{"formula": "(011)-oriented cryolite-type Na3CuF6 surface", "xc": "r2SCAN+U+rVV10", "surface energy [J/m2]": 0.7}
{"formula": "Mn8FeNi9Al18", "sg": "C2/m, monoclinic", "xc": "DFT-r2SCAN", "largest atomic moment [μB]": 3.06, "magnetisation [T]": 0.65, "size of the spin polarisation at Fermi level [%]": 5, "lead of parallel spins over the best other order [meV per magnetic atom]": 6}
{"formula": "CuBe2AlTe4", "sg": "I-42m, tetragonal", "xc": "r2SCAN+rVV10", "bulk modulus [GPa]": 60}
{"formula": "Nb(NS2)8(AsF6)7F6", "sg": "C2/m, monoclinic", "xc": "DFT-HSE06", "calculated band gap [eV]": 3.4}
{"formula": "(0001)-oriented Ra5Nb4O15 surface", "sg": "P-3m1, trigonal", "xc": "r2SCAN+rVV10", "ionization energy [eV]": 4.9}
{"formula": "CaZrV2O8", "sg": "I-4m2, tetragonal", "xc": "DFT-r2SCAN", "formation energy [eV/atom]": -3.1}
{"formula": "BeCdGe2As4", "sg": "I-4", "case": "interstitial F", "xc": "r2SCAN, against HSE06's band edges", "defect's donor level, below the conduction-band bottom [eV]": 0.75, "defect's acceptor level, above the valence-band top [eV]": 0.26, "defect's deepest level, from the nearer band edge [eV]": 0.26}
{"formula": "AgIn3As2Te2", "sg": "P-4m2", "xc": "DFT-r2SCAN", "energy of the cheapest swap of two unlike atoms [eV]": 0.69}